Computed values

Compound & Case & Method & Remark & Br height above the topmost atoms of the clean surface [Å] & off-site displacement of Br [Å] & d$_{min}$(Br–Mo) [Å] & Bader charge of the bromine atom [e] & Maximum host-atom displacement [Å] \\
\hline
Br_Si defect in the first atomic layer of Si-terminated t-MoSi$_2$(112) & Br moves off-site on relaxation & rev-vdW-DF2 & metastable, as the impurity lies lower away from the site & 1.20 & 1.64 & 2.59 & -0.49 & 0.26 \\